{"compound": "clean 4H-SiC(11-20) after uptake of 14.9 HCl/nm²", "system": "removal of one surface atom as CCl4(g), surface area of 1.07 nm² per cell", "method": "r2SCAN+rVV10", "remark": "not checked against measurements; a rebuilt layer, which a real surface needn't reach; an upper bound", "removal energy (at the easiest site found, with any ligands taken from the surface) [eV]": 8.44}